r2SCAN run on AlPd8 (I4/mmm) finished: average volume per atom = 14.8 Å³/atom